Computed values

According to transition-state theory on rev-vdW-DF2//r2SCAN+rVV10, the reaction HfCp2Me2 → C12H15Hf* + H* (by C-H scission; HfCp2Me2 = bis(cyclopentadienyl)dimethylhafnium) at a full inhibitor layer of bis(dimethylamino)dimethylsilane (bound by SiMe2(NMe2)2 → SiC6H17N2* + ½ H2; 1.9 per nm²) on Ru(0001) (clean surface) (1.57 nm² cell, gas at 10 Pa) (remark: not checked against measurements; an unconfirmed saddle; the inhibitors move aside, over an unknown barrier; with estimated vibrations) has a Arrhenius activation energy of the reaction from the adsorbed state (250 °C) of 1.34 eV, a log10 of the rate constant of the reaction from the adsorbed state in s⁻¹ (250 °C) of -2.4, a log10 of the reverse rate constant in s⁻¹ (250 °C) of 4.8 and a log10 of the reaction probability per collision (250 °C) of -15.7. According to transition-state theory on r2SCAN+rVV10, the reaction RuO4 → RuO3* + O* at a full inhibitor layer of butyltrihydroxysilane (bound by Si(nBu)(OH)3 → SiC4H11O3* + ½ H2; 5.4 per nm²), less one molecule per cell, on Cu(111) (clean surface) (1.48 nm² cell, gas at 10 Pa) (remark: not checked against measurements; from a constrained structure, not a true saddle; the inhibitors move aside, over an unknown barrier; the rate leaves out the wait in a deeper state, so may be far too fast; the reference layer relaxed to a lower form; the top may be a constrained point on the way into the layer; with estimated vibrations) has a log10 of the prefactor of the reaction from the adsorbed state in s⁻¹ (250 °C) of 11.9 and a log10 of the rate constant of the reaction from the adsorbed state in s⁻¹ (250 °C) of 9.6. At the r2SCAN+rVV10 level, the reaction ZrCp(NMe2)3 → C11H22N3Zr* + H* (by C-H scission; ZrCp(NMe2)3 = (cyclopentadienyl)tris(dimethylamido)zirconium) at a full inhibitor layer of (dimethylamino)trimethylsilane (bound by SiMe3(NMe2) → SiC5H14N* + ½ H2; 2.0 per nm²) on W(110) (clean surface) (1.48 nm² cell) shows a Bader charge of the reacting W atom at the transition state of 0.13 e, a Bader charge of the reacting C atom at the transition state of 0.33 e and a Bader charge of the reacting H atom at the transition state of -0.31 e. According to r2SCAN+rVV10, the reaction [C6H6O3P]* + Ru(tmm)(CO)3 → [C6H6O3P]Ru(tmm)(CO)2* + CO (Ru(tmm)(CO)3 = tricarbonyl(trimethylenemethane)ruthenium) at a full inhibitor layer of phenylphosphonic acid (bound by PhPO3H2 + OH* → PC6H6O3* + H2O; 3.4 per nm²) on non-crystalline SiO2 with 4.1 surface OH groups per square nanometer (1.45 nm² cell) (remark: an unconfirmed saddle; one patch of a glass that a learned potential made; the slab has a lower form) has a reacting Ru-O distance at the transition state of 2.94 Å and a reacting Ru-C distance at the transition state of 2.94 Å. According to HSE06-D3(BJ)//r2SCAN+rVV10, the reaction Ru(C5H5)(CO)2* + H2 → RuH(CO)2* + CpH on amorphous Ta2O5 with 4.7 OH/nm² after CpRu(CO)2Et reacts as O-H* + RuCpEt(CO)2 → O-Ru(C5H5)(CO)2* + C2H6 (1.27 nm² cell) (remark: not checked against measurements; a higher saddle may lie on the way; one patch of a glass that a learned potential made; the slab has a lower form) has an activation barrier (from the adsorbed state) of 1.29 eV and a transition-state energy (relative to the separated reactants) of 1.19 eV. According to optB88-vdW//r2SCAN+rVV10, the reaction Ru(tmm)(CO)3 → Ru(tmm)(CO)2* + CO (Ru(tmm)(CO)3 = tricarbonyl(trimethylenemethane)ruthenium) at a full inhibitor layer of butylphosphonic acid (bound by BuPO3H2 → PC4H10O3* + H*; 2.8 per nm²), less one molecule per cell, on OH-covered wurtzite CoO(0001) (5.7 bridging OH/nm²) as a model for the native oxide on Co (1.40 nm² cell) (remark: not checked against measurements; a product has no bond to the surface, and might desorb; this method nearly closes the oxide's gap) has a reaction energy (from the separated reactants to the adsorbed products) of -0.33 eV. According to r2SCAN+rVV10, Co(CO)3(NO) adsorbed on Co(0001) (clean surface) (0.84 nm² cell) has a change in the cell's dipole moment on adsorption (positive if its positive end points outward) of -0.22 e Å, a change in work function on adsorption of 0.48 eV, a zero-point correction to the adsorption energy of -0.07 eV and a harmonic entropy of adsorption (250 °C, 1 bar) of -203 J/(mol K). At the optB88-vdW//r2SCAN+rVV10 level, the reaction Ru(PhEt)* + H2 → RuH(PhEt)* + H* (with that H on an atom that held the fragment) on amorphous WO3 with 4.1 OH per nm² (a model of tungsten's native oxide), carrying the product of Ru(PhEt)(Et-chd) → Ru(PhEt)* + Et-chd (1.46 nm² cell) (remark: not checked against measurements; a lower path may exist; its electronic state is in doubt; one patch of a glass that a learned potential made; the precursor's own reaction is doubtful) shows an activation barrier (from the adsorbed state) of 0.49 eV and a transition-state energy (relative to the separated reactants) of 0.35 eV.